{"compound": "a-InGaZnO (In:Ga:Zn = 2:3:1)", "system": "In atom (bonded to 6 O; 3.44 Å from the defect) at an O vacancy holding one H (charge +1; as H on metal; the missing O was bonded to 2 In and 2 Ga; nearest metals Ga at 1.9 Å, In at 2.3 Å, Ga at 2.5 Å, In at 2.8 Å and Ga at 3.6 Å)", "method": "HSE06 on r2SCAN geometries", "remark": "such values missed their lab check, which had only other elements; a learned potential made the glass", "C_Q (e²qQ/h) of ¹¹⁵In [MHz]": -258}
{"compound": "amorphous In-Ga oxide (In:Ga = 1:5)", "system": "14 non-hydroxyl O atoms (those within 4 Å of the defect) at interstitial H (charge +1; as a hydroxyl; nearest metals Ga at 2.3 Å, Ga at 2.5 Å, In at 2.5 Å, Ga at 2.6 Å and Ga at 3.0 Å)", "method": "r2SCAN meta-GGA", "remark": "not checked against measurements; a learned potential made the glass; without the cell's charged background, about 0.2 eV higher per unit of positive charge", "mean O 1s binding energy shift in the initial-state approximation, relative to the same atoms without the defect [eV]": 0.04}
{"compound": "the reaction Ir(MeCp)(cod)* → Ir(cyclo[C(CH2)CHCHCHCH])(cod)* + H* on Ir(211) precovered with 7.7 CO per nm²", "system": "1.82 nm² cell, cod: 1,5-cyclooctadiene", "method": "rev-vdW-DF2", "remark": "this method missed its lab check on clean surfaces' barriers; it binds differently on the clean surface", "change in transition-state energy from the clean surface, with both energies relative to the gas [eV]": 3.07}
{"compound": "GaN(10-10), with one NH2 on each top Ga and one H on each top N, after replacing 4.1 NH2 per nm² by Cl", "system": "0.99 nm² cell", "method": "r2SCAN+rVV10", "mean net atomic charge (Bader) before modification, surface Ga that gains 1 added Cl neighbors [e]": 1.69, "mean Bader charge of surface Ga bonded to 1 added Cl, after modification [e]": 1.67, "⟨d(Ga–N)⟩ of the intact back bonds before modification for surface Ga bonded to 1 of the added Cl atoms [angstrom]": 1.954, "dbb(Ga–N), mean over intact back bonds, after modification, surface Ga bonded to 1 added Cl [angstrom]": 1.927}